formula; system; theory; remark; initial-state chemical shift of the In 1s binding energy from its mean in the defect-free film [eV]; initial-state In 1s core-level binding energy shift relative to the same atom in the defect-free structure [eV]
a-InGaZnO4 (cooling rate 3 K/ps); "In atom (bonded to 6 O; 3.88 Å from the defect) at interstitial H (charge -1; as a hydroxyl; nearest metals Ga at 2.4 Å, Zn at 2.6 Å, Ga at 2.6 Å, In at 2.7 Å and In at 2.9 Å)"; DFT-r2SCAN; "not checked against measurements; a learned potential made the glass; metals trap two of the electrons, and in HSE06 such forms are almost never as stable as charge +1; includes a lasting rearrangement of the glass; without the cell's charged background, about 0.2 eV higher per unit of positive charge; with the core hole its sign may differ"; -0.04; 0.15